Nb2 Te1 (space group #129) / PBEsol with the coupling to phonons, with spin-orbit coupling / linear specific heat coefficient including spin-orbit effects 15.98 mJ/(mol K²)